First-principles data

In experiments on HfO2 (PbCl2 type, Pnma), the bulk modulus is 340 GPa.
Q: What does PBEsol give for HfO2 (space group No. 87)?
A: The bulk modulus is 110 GPa.

Task: estimate the PET-OMat-S (machine-learned potential) result for NbTaP2 (space group No. 5).
Answer: bulk modulus 197 GPa

Experimentally, Cu (Fm-3m) has a bulk modulus of 140 GPa (cold-drawn).
Task: estimate the PBEsol result for Cu.
Answer: bulk modulus 166 GPa

Task: estimate the SevenNet-l3i5 (machine-learned potential) result for Pd4LuP2 (space group No. 136).
Answer: bulk modulus 128 GPa

Task: estimate the PBE result for CdMg2PCl3 (space group No. 123).
Answer: bulk modulus 53 GPa

Task: estimate the PET-OMat-S (machine-learned potential) result for SnCu3Ag3Ge (space group No. 25).
Answer: bulk modulus 89 GPa

Task: estimate the MACE-MPA-0 (machine-learned potential) result for CuRu (space group No. 166).
Answer: bulk modulus 212 GPa

Q: What does PBE give for Zn4TeSe3 (space group No. 215)?
A: The bulk modulus is 53 GPa.